Calculated properties

1. trigonal MoVS2Te2 [P3m1]: r2SCAN+D3(BJ) (remark: doubtful: it includes the strain energy of another functional's geometry) ΔH_f -0.66 eV per atom